{"formula": "2H-GeSi(11-20)", "case": "hydrogen-terminated film, 7.8 Å thick", "xc": "HSE06@PBE", "electron affinity (EA) [eV]": 2.8}
{"formula": "α-cristobalite SiO2", "sg": "P41212", "case": "(100) surface, 12.7 Å film", "xc": "Tersoff (force field)", "specific surface energy [J m-2]": 2.0, "measured": "SiO2 (phase not stated): mean surface energy 0.307 J/m² (silica)"}
{"formula": "C2SiTi(11-20)", "sg": "P3m1", "case": "9.7 Å thin film", "xc": "DFT-PBE", "remark": "doubtful: it includes the strain energy of another functional's geometry", "specific surface energy [J m-2]": 1.9}
{"formula": "CdMgSe2", "sg": "P3m1", "case": "neutral H in an interstitial position, 36-atom simulation cell", "xc": "DFT-PBE", "remark": "doubtful: the moment doesn't fit the electron count, so bands are partly filled on this k-mesh", "net spin magnetisation per cell [μ_B]": 0.750, "maximum local spin moment [μ_B]": 0.053}
{"formula": "AsIMg2", "sg": "P3m1", "case": "neutral Mg vacancy (4-fold site), -0.75% biaxial strain in the (0001) plane of the ordered structure, 36-atom supercell, referenced to the pure elements", "xc": "PET-OMat-S (machine-learned potential)", "E_f [eV]": 1.4}
{"formula": "Ge2NiRu", "sg": "P21", "xc": "MACE-MPA-0 (machine-learned potential)", "bulk modulus K [GPa]": 141}
{"formula": "Al2Ga2PAs3", "sg": "Amm2", "xc": "DFT-PBE", "computed bandgap [eV]": 1.2}
{"formula": "NbVC", "sg": "P3m1", "xc": "SevenNet-l3i5 (machine-learned potential)", "C44 [GPa]": 68.61}